Simulation summary

compound & case & theory & remark & standard Gibbs energy change (ΔG°, 25 °C) [kJ/mol] \\
\hline
the aqueous conversion of [Zr(C9H6NO)(OH)(H2O)4]²⁺ (distorted pentagonal bipyramidal, singlet, ligand bound by 1 phenolic O and 1 ring N) to [Zr(C9H7NO)(OH)2(H2O)3]²⁺ (octahedral, singlet, ligand bound by 1 phenolic O, protonated at ring N) & balanced by liquid water; ligand, in any protonation state: 8-hydroxyquinolinate & ωB97M-V/SMD//B3LYP-D4 with no outer waters & not checked against measurements & 2.6 \\
aqueous conversion of [WO(C7H4O3)(OH)2(H2O)] (distorted octahedral, singlet, ligand bound by 1 carboxyl O and 1 phenolic O) to [WO2(C7H5O3)(OH)(H2O)] (octahedral, singlet, ligand bound by 1 carboxyl O and 1 phenolic O, protonated at carboxyl O) & balanced by liquid water; ligand, in any protonation state: salicylate & r2SCAN-D4/SMD//B3LYP-D4 with no outer waters & not checked against measurements & -4.9 \\